Computed values

We ran transition-state theory on r²SCAN+rVV10 on dicarbonyl(cyclopentadienyl)(ethyl)ruthenium adsorbed on a full inhibitor layer of acetic acid (bound by AcOH + NH2* → C2H3O2* + NH3; 4.3 per nm²) on amorphous Si3N4 with 4.3×10¹⁴ cm⁻² NH2 and 4.3×10¹⁴ cm⁻² NH (1.16 nm² of surface per supercell) (remark: not checked against measurements; one patch of a glass that a learned potential made; the slab has a lower form; with estimated vibrations) and found that its Arrhenius parameter E_a of molecular desorption at 250 °C is 0.73 eV, its log10 of the attempt frequency for molecular desorption in s⁻¹ at 250 °C is 17.9, its log10(k_des/s⁻¹) for molecular desorption at 150 °C is 9.3, its log10(k_des/s⁻¹) for molecular desorption at 250 °C is 10.9 and its log10(k_des/s⁻¹) for molecular desorption at 350 °C is 12.1. We ran detailed balance with unit sticking on RPBE//rev-vdW-DF2 on AlClF2 on the Al-terminated (100) surface of RuAl (remark: the same calculation in rev-vdW-DF2 missed its lab check on binding energies) and found that its lg(k_des/s⁻¹) at T = 200 °C is -4.0, its lg(k_des/s⁻¹) at T = 300 °C is -0.3 and its lg(k_des/s⁻¹) at T = 400 °C is 2.3. We ran HSE06 hybrid DFT on an O vacancy near the interface of amorphous HfO2 on amorphous InGaZnO4 (6.5 Å into the amorphous InGaZnO4 from interface 2, at a site bonded to 1 Ga + 1 In + 1 Zn, Fermi level at the VBM of amorphous InGaZnO4, against O2 molecules) (remark: one site in one model; a nearby site is lower; a lower state of another sort isn't counted; a lower structure may be missing; not checked against measurements) and found that its E^f (q = +2) is -0.31 eV. When an O atom (bonded to 1 In, 1 Ga and 2 Zn at 1.93 to 2.19 Å) in amorphous InGaZnO4 quenched at 270 K/ps (pristine structure from quench run 6) is calculated with HSE06 on r²SCAN geometries (remark: such values missed their lab check; a learned potential made the glass), the C_Q(¹⁷O) is -3.06 MHz. When a Cl atom (bonded to 3 Cu of the surface) of reacted ZnCl2 (split into ClZn (on Cu) and Cl (on Cu)) on adsorbate-free Cu (111) facet (adsorbed at a surface density of 1.14 × 10¹⁴ per cm²) is calculated with PBEsol ΔSCF on r²SCAN+rVV10 geometries (remark: its lab check passed, but had no case like this; other products may be lower), the Fermi-referenced Cl 2p3/2 XPS binding energy calibrated to a single measured peak is 198.37 eV. We ran r2SCAN meta-GGA on Al(H) Σ11 (113)/[1-10] symmetric tilt grain boundary, fcc Al host with H at the boundary (most favorable segregation site, 1 solute per 0.93 nm²) and found that its distance from the H solute to the nearest Al atom is 1.74 Å, its Bader charge on the H solute atom is -1.08 e and its volume of the Voronoi polyhedron around the H solute is 11.5 Å3. When the process HCl + Zr(OH)3(OHf(OH)3) → HfCl(OH)3 + Zr(OH)4 in the aqueous phase (non-ionized species at 1 mol·L⁻¹ in pure water, solvent not modeled explicitly) is calculated with DLPNO-CCSD(T)/CBS//B3LYP-D4 plus ωB97M-V/SMD solvation (remark: checked against only a few measurements), the ΔG at 25 °C is -29.5 kJ mol⁻¹. When the gas-phase ion-pair formation e⁻ + 4-MeC6H4NH2 → C7H7⁺ (SMILES Cc1cc[c]cc1) + NH2⁻ + e⁻ (parent molecule: 4-methylaniline) is calculated with ωB97M-V//ωB97X-D3(BJ) (remark: not checked against measurements), the thermodynamic threshold energy at 0 K is 11.77 eV. We ran r2SCAN meta-GGA on an O atom (bonded to 2 In and 2 Zn; to 2 In and 1 Zn without the defect; 2.56 Å from the defect) at interstitial H (charge -1; as H on metal; nearest metals In at 1.9 Å, In at 2.0 Å, Ga at 2.8 Å, Ga at 3.0 Å and In at 3.5 Å) in amorphous phase of In-Ga-Zn-O with 3:2:1 cation stoichiometry (remark: not checked against measurements; a learned potential made the glass; the structure isn't a minimum in HSE06; usually not the lowest form at this charge; without the cell's charged background, about 0.2 eV higher per unit of positive charge; with the core hole its sign may differ) and found that its O 1s binding energy shift without final-state effects, relative to the O average in the defect-free film is -0.47 eV and its initial-state O 1s core-level shift (CLS) from the same atom's binding energy in the pristine structure is -0.18 eV. When an ordered alloy with In substituting for 1 of 2 Ga atoms in gallium nitride (GaN) (P6_3mc) (WZ, GaInN2 cell, P3m1, net charge 0, full In (0001) planes, pure shear on the (10-10)[-12-10] slip system, other σ_ij relaxed) is calculated with r2SCAN meta-GGA, the true shear stress at a shear strain of 1.4% is 1.04 GPa, the true shear stress at a shear strain of 3.5% is 2.60 GPa, the true shear stress at a shear strain of 7% is 5.08 GPa, the true shear stress at a shear strain of 10.5% is 7.31 GPa, the true shear stress at a shear strain of 14% is 9.21 GPa and the true shear stress at a shear strain of 17.5% is 10.8 GPa. When the adsorbed product of the step O-WF5* + BEt3 → O-WEtF4* + BEt2F (earlier: WF6 binds at O-H and loses F as HF) on hydroxylated α-cristobalite SiO2(101) (single silanols, 4.9 OH/nm²) (adsorbed at a surface density of 0.61 × 10¹⁴ per cm²) is calculated with r²SCAN on r²SCAN+rVV10 geometries (remark: the product may have lower forms), the adsorption-induced vacuum level shift ΔE_vac (relative to the surface without adsorbate) is 0.08 eV. We ran r2SCAN meta-GGA on an In atom (bonded to 6 O; 3.93 Å from the defect) at interstitial H (charge +1; as a hydroxyl; nearest metals Zn at 2.4 Å, Zn at 2.5 Å, In at 2.6 Å, In at 2.7 Å and In at 2.9 Å) in a-InZnO (In:Zn = 2:1) (remark: not checked against measurements; a learned potential made the glass; without the cell's charged background, about 0.2 eV higher per unit of positive charge; with the core hole its sign may differ) and found that its In 1s binding energy shift without final-state effects, relative to the In average in the defect-free film is 0.11 eV and its initial-state In 1s core-level shift (CLS) from the same atom's binding energy in the pristine structure is 0.02 eV.